DFT results

r2SCAN+U+rVV10 predicts that CdI2-type VCl2 has a current spin polarization along the optimal direction of 0.0 %, a largest altermagnetic splitting between spin-up and spin-down bands of 0.00 eV and an avg. altermagnetic splitting ΔE_avg of 0.000 eV.

r2SCAN meta-GGA predicts that Co1 In1 O5 Sr2 (Ima2, #46) has a current spin polarization along the optimal direction of 0.0 %, a largest altermagnetic splitting between spin-up and spin-down bands of 0.00 eV, an avg. altermagnetic splitting ΔE_avg of 0.000 eV and an energy by which the lowest altermagnetic ordering is favored over its best non-AM competitor of -1.6 meV per magnetic atom.